Simulation summary

HISS gives vanadium at the Al position in alpha-alumina (space group #167) (net spin 1 μB at charge +1 and 2 μB at charge 0) (remark: such values missed their lab check) a structural relaxation energy of the q = +1 state from the atomic positions of the q = 0 state of 1.28 eV, a HR factor, q = +1, starting at the q = 0 geometry of 15, an effective phonon energy ħΩ in charge state +1, along the +1/0 configuration coordinate of 80 meV, a structural relaxation energy of the q = 0 state from the atomic positions of the q = +1 state of 1.37 eV, a HR factor, q = 0, starting at the q = +1 geometry of 16 and an effective phonon energy ħΩ in charge state 0, along the +1/0 configuration coordinate of 79 meV.